{"compound": "SrOs2P2", "space_group": "I4/mmm", "system": "after r2SCAN structural relaxation", "method": "HSE06", "mean Fermi velocity [×10⁵ m/s]": 6.57}
{"compound": "IrGa2", "space_group": "Cmcm", "system": "r2SCAN-relaxed structure, a < c < b", "method": "HSE06", "mean Fermi velocity [×10⁵ m/s]": 10.1}